First-principles data

According to hybrid DFT (HSE06), an N vacancy near the SiO$_2$/Si$_3$N$_4$ interface (layer: amorphous Si$_3$N$_4$, distance from interface 2: 3.6 Å, bonded atoms: 3 Si) (remark: one site in one model; this method missed its lab check) has an energy of the vertical 0 → -1 charge transition level measured from the valence band edge of amorphous Si$_3$N$_4$ of 4.12 eV, an E$_{relax}$ after vertical transition (0 → -1) of 1.20 eV, an energy of the vertical -1 → 0 charge transition level measured from the valence band edge of amorphous Si$_3$N$_4$ of 1.41 eV, an E$_{relax}$ after vertical transition (-1 → 0) of 1.51 eV and a 1D configuration coordinate offset ΔQ, charge states 0/-1 of 3.8 amu^½ Å.